Simulation summary

According to PBEsol on HSE06 geometries, the Au-N pair (AuSi–NSi) in Si-I (charge -1, spin 1/2, about Cs symmetry, nucleus: Si with 4 Si at 2.35 to 2.37 Å, 3.78 Å from the atom with the most spin, mean of 2 alike) (remark: the isotropic part lacks core polarization) has an isotropic hyperfine constant a(²⁹Si) of -20.4 MHz and a silicon-29 dipolar hyperfine coupling constant (A∥ − A$_{iso}$)/2 of -3.39 MHz.